First-principles data

PBE0-D3(BJ) predicts that the gas-phase reaction Ru(tBu-amd)2(CO)2 + H2 → RuH(tBu-amd)(CO)2 + HtBu-amd (tBu-amd: N,N'-di-tert-butylacetamidinato) has a size of the imaginary frequency along the reaction coordinate at the transition state of 470 cm⁻¹, a d(H-H) of the breaking bond in the transition state of 0.799 Å, a TS Ru-N bond distance (cleaving bond) of 2.723 Å, a transition-state N-H bond length (bond being formed) of 1.794 Å and a transition-state Ru-H bond length (bond being formed) of 2.100 Å.
PBE0-D3(BJ) predicts that the gas-phase reaction Sb(OiPr)3 → SbH(OiPr)2 + Me2CO has a size of the imaginary frequency along the reaction coordinate at the transition state of 506 cm⁻¹, a TS C-H bond distance (cleaving bond) of 1.449 Å, a TS Sb-O bond distance (cleaving bond) of 2.347 Å and a transition-state Sb-H bond length (bond being formed) of 1.882 Å.
PBE0-D3(BJ) gives the gas-phase reaction GeMe3(NHtBu) → GeMe3(NH2) + Me2C=CH2 a size of the imaginary frequency along the reaction coordinate at the transition state of 950 cm⁻¹, a TS C-H bond distance (cleaving bond) of 1.738 Å, a TS N-C bond distance (cleaving bond) of 1.588 Å and a transition-state N-H bond length (bond being formed) of 1.127 Å.
PBE0-D3(BJ) predicts that the gas-phase reaction Mo(OEt)6 + H2O → Mo(OH)(OEt)5 + EtOH has a size of the imaginary frequency along the reaction coordinate at the transition state of 544 cm⁻¹, a TS O-H bond distance (cleaving bond) of 1.145 Å, a TS Mo-O bond distance (cleaving bond) of 2.208 Å, a transition-state O-H bond length (bond being formed) of 1.231 Å and a transition-state Mo-O bond length (bond being formed) of 2.213 Å.
PBE0-D3(BJ) gives the gas-phase reaction Sn(NEtMe)4 + H2O → Sn(NEtMe)3(OH) + HNEtMe a size of the imaginary frequency along the reaction coordinate at the transition state of 878 cm⁻¹, a TS O-H bond distance (cleaving bond) of 1.191 Å, a TS Sn-N bond distance (cleaving bond) of 2.166 Å, a transition-state N-H bond length (bond being formed) of 1.293 Å and a transition-state Sn-O bond length (bond being formed) of 2.402 Å.
PBE0-D3(BJ) predicts that the gas-phase reaction HN(CH3)2 → CH3NCH2 + H2 has a size of the transition state's single imaginary frequency of 2145 cm⁻¹, a stretched C-H bond length in the TS geometry (bond breaking) of 1.517 Å, a stretched N-H bond length in the TS geometry (bond breaking) of 1.447 Å and a TS distance of the nascent H–H bond of 1.068 Å.
PBE0-D3(BJ) gives the gas-phase reaction IrHCl2 → IrCl + HCl a size of the imaginary frequency along the reaction coordinate at the transition state of 747 cm⁻¹, a TS Ir-H bond distance (cleaving bond) of 2.365 Å, a TS Ir-Cl bond distance (cleaving bond) of 2.350 Å and a transition-state Cl-H bond length (bond being formed) of 1.312 Å.
PBE0-D3(BJ) predicts that the gas-phase reaction TaF4(OtBu) → TaF4(OH) + Me2C=CH2 has a size of the imaginary frequency along the reaction coordinate at the transition state of 233 cm⁻¹, a TS C-H bond distance (cleaving bond) of 1.136 Å, a TS O-C bond distance (cleaving bond) of 2.719 Å and a transition-state O-H bond length (bond being formed) of 1.829 Å.